Ti5VMn6 [No. 71]
functional: r2SCAN
Bader partial charge averaged over Ti sites: 1.10 e
Bader partial charge averaged over V sites: 0.56 e
Bader partial charge averaged over Mn sites: -1.01 e

SnIr2S5 [No. 10]
functional: r2SCAN+rVV10
Bader partial charge averaged over Sn sites: 1.33 e
Bader partial charge averaged over Ir sites: 0.45 e
Bader partial charge averaged over S sites: -0.45 e

C15H10BBrF2N2 [P-1]
functional: r2SCAN+rVV10
Bader partial charge averaged over C sites: 0.10 e
Bader partial charge averaged over H sites: 0.10 e
Bader partial charge averaged over B sites: 2.43 e
Bader partial charge averaged over N sites: -1.54 e
Bader partial charge averaged over Br sites: -0.09 e
Bader partial charge averaged over F sites: -0.86 e

Ca2NiCoN2 [No. 47]
functional: r2SCAN
Bader partial charge averaged over Ca sites: 1.43 e
Bader partial charge averaged over Ni sites: 0.09 e
Bader partial charge averaged over Co sites: 0.18 e
Bader partial charge averaged over N sites: -1.57 e